Computed values

1. MoSi2 (space group I4/mmm), Ni on Si's site: r2SCAN (remark: not checked against measurements; it's magnetic in only some functionals) E_f − E_f,min for Ni sites, Mo-rich limit bounded by zero native defect formation energy 0.00 eV, E_f − E_f,min for Ni sites, Si-rich limit bounded by zero native defect formation energy 4.52 eV, formation energy above that of the most favorable Ni site, for chemical potentials at the middle of their allowed range 0.09 eV
2. intermetallic CuAl (space group C2/m), substitutional Ni impurity at the Al site (Ni_Al), the 4i Al site whose nearest neighbor is Cu at 2.43 Å, cell with β = 125°: r2SCAN (remark: not checked against measurements) E_f − E_f,min for Ni sites, Cu-rich limit bounded by zero native defect formation energy 1.23 eV, E_f − E_f,min for Ni sites, Al-rich limit bounded by zero native defect formation energy 2.13 eV, formation energy above that of the most favorable Ni site, for chemical potentials at the middle of their allowed range 1.68 eV
3. intermetallic Al3Zr (space group I4/mmm), substitutional Ni impurity at the Al site (Ni_Al), the 4d Al site, D023 structure: RPBE (remark: not checked against measurements) E_f − E_f,min for Ni sites, Al-rich limit bounded by zero native defect formation energy 1.06 eV, E_f − E_f,min for Ni sites, Zr-rich limit bounded by zero native defect formation energy 0.30 eV, formation energy above that of the most favorable Ni site, for chemical potentials at the middle of their allowed range 0.30 eV
4. cobalt silicide CoSi2 (space group Fm-3m), Ni at an interstitial site (Ni_i): RPBE (remark: not checked against measurements) E_f − E_f,min for Ni sites, Co-rich limit bounded by zero native defect formation energy 0.30 eV, E_f − E_f,min for Ni sites, Si-rich limit bounded by zero native defect formation energy 1.20 eV, formation energy above that of the most favorable Ni site, for chemical potentials at the middle of their allowed range 0.75 eV
5. TiSi2 (space group Fddd), Ni on Si's site, with a the shortest axis and c the longest: RPBE (remark: not checked against measurements) E_f − E_f,min for Ni sites, Ti-rich limit bounded by zero native defect formation energy 0.00 eV, E_f − E_f,min for Ni sites, Si-rich limit bounded by zero native defect formation energy 3.33 eV, formation energy above that of the most favorable Ni site, for chemical potentials at the middle of their allowed range 0.81 eV
6. Mo3Al (space group Pm-3n), Ni on Mo's site: r2SCAN (remark: not checked against measurements) E_f − E_f,min for Ni sites, Mo-rich limit bounded by zero native defect formation energy 1.89 eV, E_f − E_f,min for Ni sites, Al-rich limit bounded by zero native defect formation energy 0.00 eV, formation energy above that of the most favorable Ni site, for chemical potentials at the middle of their allowed range 0.51 eV
7. tantalum silicide TaSi2 (space group P6_222), substitutional Ni impurity at the Si site (Ni_Si): PBEsol (remark: not checked against measurements) E_f − E_f,min for Ni sites, Ta-rich limit bounded by zero native defect formation energy 0.00 eV, E_f − E_f,min for Ni sites, Si-rich limit bounded by zero native defect formation energy 2.46 eV, formation energy above that of the most favorable Ni site, for chemical potentials at the middle of their allowed range 0.00 eV
8. VSi2 (space group P6222), Ni on V's site: RPBE (remark: not checked against measurements) E_f − E_f,min for Ni sites, V-rich limit bounded by zero native defect formation energy 1.86 eV, E_f − E_f,min for Ni sites, Si-rich limit bounded by zero native defect formation energy 0.00 eV, formation energy above that of the most favorable Ni site, for chemical potentials at the middle of their allowed range 0.00 eV